Calculated properties

Formula; Symmetry; System; Functional; Remark; Result
cubic ruthenium monoaluminide; Pm-3m; bound F–vacancy pair, with the vacancy on the Al site,, F next to 2 Al and 2 Ru, one Ru atom moved from its own site to a site of Al; r2SCAN; -; "energy quantum of the softest of the three localised fluorine vibrations with the host held fixed 17 meV; intermediate ħω of the three localized F modes in a rigid host lattice 24 meV; highest F vibrational frequency ħω in the rigid-lattice approximation 37 meV"
wurtzite GaN with Zn on 4.17% of the cation sites and Hf on 4.17% of the cation sites; -; stress-free, one quasi-random Ga44Zn2Hf2N48 cell; PBEsol; not checked against measurements; "a-axis lattice constant 3.201 angstrom; c-axis length 5.198 angstrom"
amorphous In-Ga-Zn oxide (In:Ga:Zn = 2:1:3); -; "In atom (bonded to 5 O; to 6 O without the defect; 2.09 Å from the defect) at an O vacancy (charge +2; the missing O was bonded to 1 In, 1 Ga and 2 Zn; nearest metals Zn at 1.8 Å, In at 2.1 Å, Zn at 2.5 Å, Ga at 2.7 Å and Zn at 3.1 Å)"; LAK on r²SCAN geometries; "such values missed their lab check, which had only other elements; a learned potential made the glass; includes a lasting rearrangement of the glass"; QCC C_Q for In-115 86 MHz
low-density a-InGaZnO4 (ρ = 4.75 g/cm³); -; "O atom (bonded to 2 Ga and 1 Zn; 3.43 Å from the defect) at an O vacancy (charge +2; the missing O was bonded to 3 In; nearest metals In at 2.2 Å, In at 2.3 Å, In at 2.6 Å, Ga at 3.3 Å and Zn at 3.7 Å)"; r2SCAN; "not checked against measurements; a learned potential made the glass; includes a lasting rearrangement of the glass; without the cell's charged background, about 0.2 eV higher per unit of positive charge; with the core hole its sign may differ"; "ΔEB(O 1s, initial state) with respect to the pristine-film O average 0.40 eV; O 1s binding energy shift without final-state effects, relative to the same atom in the absence of the defect 0.17 eV"